{"formula": "henmilite (Ca2Cu[B(OH)4]2(OH)4)", "sg": "P-1", "xc": "r²SCAN", "elastic stiffness constant C44 [GPa]": 25.5, "elastic stiffness constant C55 [GPa]": 23.3, "elastic stiffness constant C66 [GPa]": 20.1, "elastic stiffness constant C14 [GPa]": -7.6, "elastic stiffness constant C15 [GPa]": -0.8, "elastic stiffness constant C16 [GPa]": 4.0}
{"formula": "CaAg2Al", "sg": "R-3m, No. 166", "xc": "r²SCAN", "principal EFG component Vzz at the Al site [×10²¹ V/m²]": 2.94, "ηQ(Al)": 0.00, "size of the Al NMR quadrupolar coupling CQ [MHz]": 10.4, "frequency of the uppermost Al NQR line [MHz]": 3.13}